DFT results

Q: What does r2SCAN meta-GGA give for ordered YIn$_{0.5}$Ga$_{0.5}$O$_3$ (R3) (under an applied pressure of 8 GPa)?
A: The dilatation ΔV/V is -4.400 %.

Q: What does revPBE give for BeZnSe$_2$ (P3m1) (shear strain of +3% between the [0001] and [11$\bar{2}$0] directions) (remark: doubtful)?
A: The lowest zone-centre optic mode frequency (negative when imaginary) is 70.93 1/cm.